Task: estimate the DFT (r2SCAN) result for V_C near the SiO2/4H-SiC(1-100) interface (2.0 Å inside the 4H-SiC as measured from interface 1, site with 4 bonds to Si) (remark: one site in one model; a metastable level in HSE06; the same calculation in HSE06 missed its lab check).
Answer: Fermi level above the 4H-SiC VBM at which charge states 0 and -1 have equal formation energy 2.44 eV and Fermi level above the 4H-SiC VBM at which charge states -1 and -2 have equal formation energy 2.52 eV